First-principles data

* Mn on W's site beside an adatom of H in free-standing monolayer 2H-WSe2: HSE06 (remark: the same atoms are lower as another defect; such sites, shapes and spins missed their lab check) Bader charge on Mn (q = -2) 1.08 e, shortest H–Se bond length, charge state -2 1.49 angstrom, vertical distance of H above the outermost atomic plane, charge -2 1.13 angstrom, Bader charge on H (q = -2) -0.11 e
* amorphous Ga2O3 (a-Ga2O3), H atom (neighbours Ga at 1.62 Å (which has 4 O), Ga at 2.13 Å (3 O); nearest O at 2.60 and 2.74 Å) at an O vacancy holding one H (charge 0; as H on metal; the missing O was bonded to 3 Ga; nearest metals Ga at 1.8 Å, Ga at 2.0 Å, Ga at 2.2 Å, Ga at 3.2 Å and Ga at 3.3 Å): HSE06 on r2SCAN geometries (remark: a learned potential made the glass; this form is never the stable one in HSE06) s-channel spin population in the atom's projector augmented-wave sphere 0.008 electrons
* Ir(111), with a quarter layer of O in fcc hollows (2×2), C atom (bonded to 3 C and Ir) of intact adsorbed (1,3-cyclohexadiene)(methylcyclopentadienyl)iridium, coverage 0.98 per nm²: PBEsol ΔSCF on r2SCAN+rVV10 geometries (remark: not checked against measurements) core-level C 1s binding-energy shift (relative to C bonded to 3 C and Ir in gaseous Ir(MeCp)(chd), after adding the adsorbate-free surface's work function) 0.60 eV
* Si3N4 on the polar faces of GaN, Si atom (bonded to 4 N at 1.65 to 1.84 Å; 5.1 Å into the amorphous Si3N4 from the interface at the Ga face (0001) of GaN) in a stack: HSE06 ΔSCF (remark: atoms' shifts narrowly missed their lab check; one small model of the interface; the frozen core made Si's shifts 12% too large in test molecules) ΔE_B(Si 2p) referenced to the average line position inside the a-Si3N4 layer 0.30 eV
* HF attack on a Si(OSiH3)2(OH)-OSiH3 cluster representing SiO2 with Si–O bond rupture in aqueous medium, 3 additional explicit H₂O, etchant at 1 mol L⁻¹, associative reaction path: ωB97M-V/SMD//B3LYP-D4 (remark: this method missed its lab check; in ωB97M-V/SMD it lies below a neighboring minimum, so is no barrier from that side) relative Gibbs energy of TS2 (hydrogen transfer, 25 °C, separated reactants as zero) 46.0 kJ mol⁻¹, Gibbs energy ΔG of the Si–O bond-breaking transition state TS3 at 25 °C referenced to infinitely separated reactants 41.7 kJ mol⁻¹
* monoclinic HfO2, defect pair of an O vacancy and the H interstitial (V_O–H_i), charge -2, at a 4-fold site of O, C1 symmetry, local vibrational mode: the highest of 3: RPBE at r2SCAN's lattice vibrational frequency in the harmonic approximation 1488 cm⁻¹
* gas-phase reaction Ru(tmm)(CO)2 + Si(NH2)(OSiH3)3 → RuH(NHSi(OSiH3)3)(tmm)(CO)2, second reactant: a molecular model of an amino group on oxide; surface modeled: silicon oxynitride; tmm: trimethylenemethane: ωB97X-D3(BJ) entropy change from separated reactants to the triplet-path TS at 298 K and 1 bar -197.8 J/(mol K), zero-point vibrational energy (ZPVE) contribution to the enthalpy of activation from the isolated reactants on the triplet surface -17.1 kJ mol⁻¹
* gas-phase electron–PbBr2 collision process yielding the PbBr⁺ fragment ion, a neutral Br atom and 2 free electrons: CCSD(T)//ωB97X-D3(BJ) (remark: not checked against measurements) thermochemical threshold E_th(0 K) 10.16 eV
* substitutional Al at a site 0.3 Å below the Ru(10-11) surface: BEEF-vdW on rescaled rev-vdW-DF2 geometries (remark: the same calculation in rev-vdW-DF2 missed its lab check on pure metals) substitution energy of Al for Ru relative to bulk Al and bulk Ru -1.50 eV, E_seg (vs. equivalent site 4.4 Å deep, negative when this site is preferred) -0.78 eV
* ligand substitution [Al(H2O)6]³⁺ + C5HF6O2⁻ → [Al(C5HF6O2)(H2O)4]²⁺ + 2 H2O in water, ligand, in any protonation state: hexafluoroacetylacetonate: r2SCAN-D4/SMD//B3LYP-D4 with 12 explicit outer waters (remark: the same calculation in ωB97M-V/SMD missed its lab check; the method's mean absolute error on like measurements is 1.9 log units) decadic logarithm of the complexation constant at 25 °C 4.4
* CH3Cl/Ti5Si3(0001) with mixed Si/Ti termination: detailed balance with unit sticking on rev-vdW-DF2 (remark: this method missed its lab check on binding energies; the program warned about an electronic state; some starts fell apart, so it may be short-lived) base-10 logarithm of the desorption rate constant in s⁻¹ at 200 °C 7.7, base-10 logarithm of the desorption rate constant in s⁻¹ at 300 °C 9.0, base-10 logarithm of the desorption rate constant in s⁻¹ at 400 °C 9.8
* AlBr⁻ formation by electron attachment to gas-phase AlFBr with loss of a neutral fluorine atom: r2SCAN-D4//ωB97X-D3(BJ) (remark: not checked against measurements) thermochemical threshold E_th(0 K) 4.48 eV